Calculated properties

hexagonal lanthanum(III) oxide, palladium interstitial (Pd_i)
functional: DFT-r2SCAN
distance from the Pd atom to its nearest neighbour, O (charge -2): 2.63 Å

BN in F-43m, C on N's site next to Si on B's site, charge 0, atom: Si with 1 C at 1.69 Å and 3 N at 1.70 Å, part of the defect
functional: r2SCAN ΔSCF
remark: such values missed their lab check; the frozen core may make Si's shifts 10 to 20% too large
core-level Si 2p binding-energy shift (relative to Si on B's site at charge +1): -1.84 eV
initial-state part of the Si 2p shift (relative to Si on B's site at charge +1): -1.74 eV
final-state (screening) part of the Si 2p shift (relative to Si on B's site at charge +1): -0.10 eV

H interstitial in 4:1:1 (In:Sn:Zn) amorphous In-Sn-Zn oxide, mean over samples
functional: HSE06 + transition-state theory with r2SCAN prefactors
remark: a learned potential made the glass; the activation energy is too high, to judge by measurements on In-Ga-Zn oxides
log10 of the defect's diffusivity in cm²/s (charge +1, at 100 °C): -17.6
log10 of the defect's diffusivity in cm²/s (charge +1, at 200 °C): -14.1
log10 of the defect's diffusivity in cm²/s (charge +1, at 300 °C): -11.8
log10 of the defect's diffusivity in cm²/s (charge +1, at 400 °C): -10.3

SiH2Cl/C54-TiSi2(111) (Si termination, I precoverage 5.9 nm⁻²), 1.36 nm² cell
functional: rev-vdW-DF2
remark: the layer has a lower arrangement that the search missed
net Bader charge on the adsorbate: 0.00 e
work function change on adsorption: 0.09 eV
highest harmonic wavenumber of the adsorbate: 2163 cm-1

a-InGaZnO (In:Ga:Zn = 2:3:1), O atom (bonded to 1 In, 2 Ga and 1 Zn at 1.85 to 2.33 Å), defect-free, quenched sample 4
functional: DFT-r2SCAN
remark: such values missed their lab check; a learned potential made the glass
quadrupole coupling C_Q of ¹⁷O: 2.60 MHz
field-gradient asymmetry η: 0.54

GaN (gallium(III) nitride), zinc-aluminum pair (ZnGa–AlGa), charge -1, atom: Al with 4 N at 1.85 to 1.91 Å, part of the defect
functional: PBEsol ΔSCF on r2SCAN geometries
remark: such values missed their lab check, which had only other elements
core-level Al 2p binding-energy shift (relative to Al on Ga's site at charge 0): -0.51 eV

hexagonal Co (cobalt metal) in P63/mmc, no. 194, in biaxial tension in (10-10), equal strains in the plane, free along its normal
functional: DFT-PBEsol
remark: past the first instability in PBEsol
strain normal to the plane (at 8% biaxial strain): -5.7 %
strain normal to the plane (at 10% biaxial strain): -7.3 %
strain normal to the plane (at 11.4% biaxial strain): -8.6 %
strain normal to the plane (at 12% biaxial strain): -9.1 %
strain normal to the plane (at 13% biaxial strain): -10.2 %
strain normal to the plane (at 14% biaxial strain): -10.8 %

orthorhombic IrSi (iridium monosilicide) in Pnma, no. 62, fluorine interstitial (F_i), most stable site, F taken from HF with release of H2
functional: PBEsol on rescaled r2SCAN geometries
remark: not checked against measurements
solution energy (without zero-point energy): 3.51 eV
solution energy (with zero-point energy from r2SCAN): 3.46 eV

clean Cu(100), surface Cu atom (bonded to 8 Cu, and to Ge of the adsorbate; level with the adsorbate-free surface's top heavy atom) beside reacted GeH4 (split into GeH3 (on Cu) and H (on Cu)), coverage 0.99 per nm²
functional: PBEsol ΔSCF on r2SCAN+rVV10 geometries
remark: its lab check passed, but had no case like this; other products may be lower
core-level Cu 2p3/2 binding energy (from the Fermi level, calibrated to one measured line): 932.72 eV
core-level Cu 2p3/2 binding-energy shift (relative to the substrate's own line): -0.09 eV

theta-aluminium oxide, vacancy-magnesium pair (VO–MgAl), charge 0, spin 1/2, on the O site with 3 Al at a mean 1.83 Å and the Al site with 6 O at a mean 1.93 Å, about C1 symmetry, nucleus: O with 3 Al at 1.77 to 1.85 Å, 3.42 Å from the atom with the most spin
functional: DFT-HSE06
remark: this charge is never the stable one
isotropic ¹⁷O hyperfine coupling a: -16.8 MHz
axial ¹⁷O hyperfine coupling b (A∥ = a + 2b): -2.78 MHz
quadrupole coupling eQVzz/h of ¹⁷O: 4.27 MHz
field-gradient asymmetry η: 0.36
net spin on the atom (in its Voronoi cell): 0.026 electrons
net s spin on the atom (in its PAW sphere): 0.002 electrons

reaction Sc(Me-amd)3* + H* → Sc(Me-amd)2* + HMe-amd* on Al/Sc-terminated Al3Sc(111) precovered with 6.9 H per nm², 2.03 nm² cell, HMe-amd: N,N'-dimethylacetamidine, Me-amd: N,N'-dimethylacetamidinate
functional: r2SCAN+rVV10//rev-vdW-DF2
remark: the same calculation in rev-vdW-DF2 missed its lab check on clean surfaces' barriers; the search may have missed a lower arrangement of the layer; the barrier may be too low, as DFT didn't follow the whole path; a lower path may have been missed; only an estimate, as no saddle converged
activation barrier from the separately adsorbed reactants: 1.34 eV

I* + NH3* → HI* + NH2* on Al-terminated NiAl(100)
functional: RPBE//rev-vdW-DF2
remark: not checked against measurements
reaction energy (each species adsorbed separately): 1.40 eV

O vacancy adjacent to the Si(001)/SiO2 interface in model 3, 0.3 Å into the Si from interface 1
functional: DFT-HSE06
remark: one site in one model; shallow levels aren't counted
stable charge across the gap of Si: 0.00 e

gaseous AsOF2, name: difluorooxoarsenic
functional: G0W0@ωB97X-D3(BJ)//ωB97X-D3(BJ)
remark: not checked against measurements
binding energy of occupied level 1 (counted from the highest, with levels of like energy grouped): 12.3 eV
binding energy of occupied level 2 (counted from the highest, with levels of like energy grouped): 12.6 eV
binding energy of occupied level 3 (counted from the highest, with levels of like energy grouped): 12.9 eV
binding energy of occupied level 4 (counted from the highest, with levels of like energy grouped): 13.4 eV
binding energy of occupied level 5 (counted from the highest, with levels of like energy grouped): 14.0 eV
binding energy of occupied level 6 (counted from the highest, with levels of like energy grouped): 15.2 eV

decomposition of Al(CH3)2Cl* to Al(CH3)2* + Cl* over Al/Rh-terminated RhAl(110) in the presence of coadsorbed CH2CHCH2 (3.0 nm⁻²), 1.01 nm² cell
functional: harmonic transition-state theory on r2SCAN+rVV10//rev-vdW-DF2
remark: the same calculation in rev-vdW-DF2 missed its lab check on clean surfaces' barriers; may be too fast, as any rise to the separated fragments isn't counted
log10 of the forward rate constant in s⁻¹ (200 °C): 6.1
log10 of the forward rate constant in s⁻¹ (300 °C): 7.2
log10 of the forward rate constant in s⁻¹ (400 °C): 8.1
log10 of the reaction probability per collision from the gas (300 °C, if the layer doesn't block it): 0.0

cubic yttrium(III) oxide in Ia-3, no. 206, oxygen-site boron (BO)
functional: r2SCAN with HSE06 band edges
remark: the host's gap may be too narrow
transition level above valence band (+2/0): 4.13 eV
transition level below conduction band (+2/0): 1.52 eV

gas-phase silylation TS for HfI4 + Si2Cl6 → Hf(SiCl3)I3 + SiCl3I, singlet path
functional: ωB97X-D3(BJ)
Hf-I distance (breaking bond): 2.93 Å
Hf-I Mayer bond order (breaking bond): 0.52
Si-Si distance (breaking bond): 2.78 Å
Si-Si Mayer bond order (breaking bond): 0.43
Hf-Si distance (forming bond): 2.92 Å
Hf-Si Mayer bond order (forming bond): 0.36

V_Ga + H near the interface of an amorphous HfO2 film on amorphous InGaZnO4, 1.0 Å into the amorphous InGaZnO4 from interface 1
functional: TASK
remark: one site in one model; the defect moves or rebonds away from this site; includes a wider rearrangement of the stack; the same calculation in HSE06 missed its lab check
transition level above valence band of amorphous InGaZnO4 (0/-2): 1.09 eV

Ga-doped m-ZrO2 (P21/c), 12.5 cat% Ga, with 3.12% compensating O vacancies, clamped to the polar phase's (111) plane at 0% biaxial strain, in its own lowest orientation, one quasi-random Zr28Ga4O62 cell
functional: r2SCAN+rVV10
remark: the monoclinic phase is strongly distorted
effective coordination number of Ga: 4.8
mean bond length of Ga: 1.936 Å
effective coordination number of Zr: 6.1
mean bond length of Zr: 2.123 Å
effective coordination number of O: 3.1
mean bond length of O: 2.098 Å

an O vacancy with added NH near the interface of amorphous SiO2 on amorphous InGaZnO4, 0.7 Å into the amorphous InGaZnO4 from interface 2
functional: HISS
remark: one site in one model; not checked against measurements
binding energy (positive if bound) relative to a free NH radical (charge 0 before and after): 6.08 eV

Si dangling bond backed by three Si atoms near the interface of SiO2 on Si0.75Ge0.25(001) under strain to Si, 0.8 Å into the Si0.75Ge0.25 from interface 2, total charge +1, reaction: Si-H → H in one of that atom's back bonds
functional: HISS
remark: one path at one site in one model; the products have a lower arrangement; the same calculation in HSE06 missed its lab check
reverse barrier: 0.28 eV

hexagonal Ti3SiC2 (titanium silicocarbide) in P63/mmc, no. 194, oxygen interstitial (O_i), most stable site, O taken from H2O with release of H2
functional: PBEsol on rescaled r2SCAN geometries
remark: not checked against measurements; the lowest interstitial has a host atom off its site, which may take a high barrier to reach
solution energy (without zero-point energy): -0.03 eV
solution energy (with zero-point energy from r2SCAN): -0.27 eV

amorphous indium-zinc oxide (1:2 In:Zn), O atom (of those within 4 Å) whose 1s level changes most at interstitial H (charge -1)
functional: r2SCAN ΔSCF
remark: not checked against measurements; a learned potential made the glass; without the cell's charged background, about 0.2 eV higher per unit of positive charge; some sites may ionize in a larger cell; some sites aren't minima in HSE06; some sites include a lasting rearrangement of the glass; most sites probably have a lower form
core-level O 1s binding-energy shift (relative to its element's mean in the defect-free film, mean over 28 sites): -0.29 eV
core-level O 1s binding-energy shift (relative to its element's mean in the defect-free film, lowest of 28 sites): -1.07 eV
core-level O 1s binding-energy shift (relative to its element's mean in the defect-free film, highest of 28 sites): 0.46 eV
core-level O 1s binding-energy shift (relative to its element's mean in the defect-free film, mean over the 10 sites where it's bonded to 2 In and 2 Zn): -0.25 eV
core-level O 1s binding-energy shift (relative to its element's mean in the defect-free film, mean over the 3 sites where it's bonded to 3 In): -0.85 eV
core-level O 1s binding-energy shift (relative to its element's mean in the defect-free film, mean over the 8 sites where it's bonded to 1 In and 3 Zn): -0.16 eV

LiIr3 in Imm2, (011) top surface, current along [100], single crystal with fully diffuse surfaces
functional: r2SCAN + a Boltzmann size-effect model
remark: not checked against measurements; its bulk resistivity comes from a calculation that missed its lab check
square-wire resistivity at 295 K (5 nm wide): 13.7 μΩ cm
square-wire resistivity at 295 K (10 nm wide): 11.5 μΩ cm
square-wire resistivity at 295 K (20 nm wide): 10.2 μΩ cm

amorphous gallium-zinc oxide (1:5 Ga:Zn), O atom (bonded to 4 Zn; 3.54 Å from the defect) at an O vacancy holding one H (charge -1; as H on metal; the missing O was bonded to 4 Zn; nearest metals Zn at 1.6 Å, Zn at 1.7 Å, Zn at 1.7 Å, Zn at 2.2 Å and Zn at 3.5 Å)
functional: DFT-r2SCAN
remark: not checked against measurements; a learned potential made the glass; metals trap two of the electrons, and in HSE06 such forms are almost never as stable as charge +1; without the cell's charged background, about 0.2 eV higher per unit of positive charge; with the core hole its sign may differ
initial-state O 1s binding-energy shift (relative to its element's mean in the defect-free film): 0.01 eV
initial-state O 1s binding-energy shift (relative to the same atom without the defect): -0.15 eV

surface step Al(CH3)2Cl(ads) → Al(CH3)Cl(ads) + CH3(ads) on Al/Co-terminated CoAl(110) with a preadsorbed Cl coverage of 6.6 nm⁻², 0.91 nm² cell
functional: harmonic transition-state theory on RPBE//rev-vdW-DF2
remark: an adsorbed state may be short-lived; may include the slab's own magnetism; the program warned about an electronic state; the layer rearranges into a higher form than its reference, and a lower one may exist; may be too fast, as any rise to the separated fragments isn't counted; the reactant is unbound in this method, so this means little
log10 of the forward rate constant in s⁻¹ (200 °C): 8.1
log10 of the forward rate constant in s⁻¹ (300 °C): 8.8
log10 of the forward rate constant in s⁻¹ (400 °C): 9.3

monoclinic hafnium dioxide, fluorine-titanium pair (F_i–Ti_Hf), charge -2, spin 1/2, about C1 symmetry, nucleus: Hf with 7 O at 2.04 to 2.25 Å, 3.47 Å from the atom with the most spin
functional: DFT-HSE06
remark: hardly checked against measurements for such a metal; the isotropic part lacks core polarization
principal ¹⁷⁷Hf hyperfine value (smallest in size): 4.65 MHz
principal ¹⁷⁷Hf hyperfine value (middle in size): 5.00 MHz
principal ¹⁷⁷Hf hyperfine value (largest in size): 5.15 MHz

the gas-phase protolysis Ga(C2H5)2I + HI → Ga(C2H5)I2 + C2H6
functional: ωB97X-D3(BJ)
activation entropy at 298 K and 1 bar (from separated reactants, singlet path): -146.1 J/(mol K)
zero-point contribution to the activation enthalpy (from separated reactants, singlet path): 0.9 kJ/mol

orthorhombic TiSi (titanium monosilicide) in Pnma, no. 62, antimony diffusion via vacancies, on Si's site, paired with a vacancy of Si, axes b < c < a
functional: DFT-r2SCAN
remark: not checked against measurements
solute-vacancy binding energy (positive if they attract): 1.09 eV

4H-carborundum, silicon-fluorine pair (SiC–FC), 4H polytype, charge +3, on the C site with 4 Si at 1.89 Å, atom: F with 2 Si at 1.81 to 1.99 Å, part of the defect
functional: PBEsol ΔSCF on r2SCAN geometries
remark: such values missed their lab check, which had only other elements
core-level F 1s binding-energy shift (relative to F on C's site at charge +1): 0.99 eV

zinc-blende SiGe, silicon-site cadmium (CdSi), an ordered alloy, charge -1, spin 1/2, about Cs symmetry, nucleus: Ge with 3 Si at 2.36 to 2.39 Å and 1 Cd at 2.52 Å, 4.14 Å from the atom with the most spin, mean of 2 alike
functional: DFT-HSE06
remark: sensitive to the k-mesh; the isotropic part lacks core polarization
isotropic ⁷³Ge hyperfine coupling a: -4.25 MHz
axial ⁷³Ge hyperfine coupling b (A∥ = a + 2b): -2.11 MHz

aqueous equilibrium [Mn(SO4)(H2O)5] + SO4²⁻ ⇌ [Mn(SO4)2(H2O)4]²⁻ + H2O, ligand, in any protonation state: sulfate
functional: LC-ωPBE-D3(BJ)/SMD//B3LYP-D4 with no outer waters
remark: the same calculation in ωB97M-V/SMD missed its lab check; the method's mean absolute error on like measurements is 10.4 log units
log10 of the binding constant at 25 °C: 6.9